Task: estimate the PBEsol result for Si: silicon with 1 N and 2 O added, and 2 Si removed, in charge state −1, structure 1f54c9.
Answer: energy difference ΔE with respect to the starting configuration 0.20 eV